Crystal, System, Theory, Remark, Mean number of cations bound to NH, Mean bond length of NH [Å], Mean Bader charge of NH [e], Mean cation CN of N, avg. bond length (N) [Å], ⟨q_Bader⟩ of N [e]
vacuum-separated ZrO2 (111) slab containing 6 cation planes and constructed from the non-centrosymmetric orthorhombic structure (space group Pca2_1), "polar axis c, with 1 × (OH⁻ added on the positive face and H⁺ added on the negative face), doped with 2 N for O and 1 O vacancy per 46 Å² cell, dopants in the outermost cation layer at the polarization's negative face", r²SCAN+rVV10, not checked against measurements; includes a lasting rearrangement of the host, 3, 2.32, -1.25, 3, 2.110, -1.65